First-principles data

| Compound | Space group | Case | Method | Remark | Result |
|---|---|---|---|---|---|
| Cu2LaMg | P63/mmc, hexagonal | at the r2SCAN equilibrium geometry | LAK | - | ballistic conductance per unit area across the (0001) plane 0.359 ×10¹⁵ S/m²; ballistic conductance per unit area across the (10-10) plane 0.640 ×10¹⁵ S/m²; ballistic conductance per unit area across the (11-20) plane 0.645 ×10¹⁵ S/m²; ballistic conductance per unit area across the (10-11) plane 0.615 ×10¹⁵ S/m² |
| the gas-phase reaction ZnMe(OH) → ZnMe + OH | - | - | a collision-limit estimate on ωB97M(2)//PBE0-D3(BJ) | not checked against measurements | upper bound on log10(k∞/s⁻¹) at 200 °C -31.0; upper bound on log10(k∞/s⁻¹) at 300 °C -22.6; upper bound on log10(k∞/s⁻¹) at 400 °C -16.8 |